r2SCAN+rVV10 predicts that the etch step (*Si)2(*SiH)Si(NH2) + HBr(g) → (*Si)2(*SiH)SiBr + NH3(g) (HBr replacing NH2) on silicon (100)-(2×1) surface whose dimers each carry one NH2 and one H, with NH2 always on the same side of the row (supercell cross-section 1.18 nm²) (remark: its k-points omit Γ, so the gap may be too wide) has a vacuum-aligned HOMO level of the starting slab of -4.54 eV, a pre-reaction lowest unoccupied energy level of the slab with respect to vacuum of -3.02 eV, a top of the slab's occupied states relative to vacuum at the end of the step, with any evolved gas removed of -4.85 eV and a lowest unoccupied orbital energy ε_LUMO of the slab relative to E_vac (post-step, any volatile product removed) of -3.29 eV.

r2SCAN+rVV10 gives the etch step (*O)2SiF2 + PF5(g) → (*O)SiF3 + *OPF4 (PF5 breaking the Si-O back bond) on hydroxylated α-quartz SiO2(0001) (9.7 geminal silanols/nm²) (supercell cross-section 1.44 nm²) a vacuum-aligned HOMO level of the starting slab of -8.17 eV, a pre-reaction lowest unoccupied energy level of the slab with respect to vacuum of -1.95 eV and an outward dipole moment of the cell at the TS relative to the unreacted surface of -0.04 e Å.